Calculated properties

RuCp2 adsorbed on bare Si(100), with buckled dimers (p(2×2)), coverage 0.85 per nm², intact
functional: ωB97M-V//r2SCAN+rVV10
remark: the same calculation in r2SCAN+rVV10 missed its lab check; partly dissociated, with a bond stretched by over 18%
adsorption energy, negative when adsorption is favourable: -2.22 eV